Computed values

At the HSE06 level, Cs2F6Th (#225) shows a net spin moment of 0.0 Bohr magnetons per atom.
According to r2SCAN, LiMoP2O7 (C2) has an E_f of -2.3 eV/atom.
At the r2SCAN level, BaCd(CO3)2 (P63/m) shows a net spin moment of 0.0 Bohr magnetons per atom.
At the r2SCAN+U level, Fe3O6Ti (#1) shows a computed bandgap energy of 1.1 eV.
At the r2SCAN+rVV10 level, Sn2TaO2F5 (P-1) shows a ρ_calc of 5.77 g cm⁻³, a formation energy with respect to competing phases of 71 meV atom⁻¹ and a cohesive energy of 5.24 eV/atom.
At the r2SCAN+rVV10 level, AlHSe (P21/c) shows a computed bandgap energy of 2.9 eV.
At the r2SCAN+U level, O4TiV (#20) shows a largest local moment of 0.81 μ_B, a magnetic polarization J of 0.17 T and an energy by which FM order is favored over the best competing order of 1 meV per magnetic atom.
According to r2SCAN, Cs4Pb4Pd (#82) has an E_f of -0.3 eV/atom.
According to PBE, CCrGeV (#186) has a net spin moment of 0.0 Bohr magnetons per atom.
At the r2SCAN level, Fe8V4Y (#139) shows an E_f of 0.0 eV/atom.
According to r2SCAN, MnCrS2 (Pmma) has a largest local moment of 4.23 μ_B, a magnetic polarization J of 0.00 T and an energy by which FM order is favored over the best competing order of -129 meV per magnetic atom.
At the r2SCAN level, GdLiSi (#189) shows a V/N of 21 Å³/atom.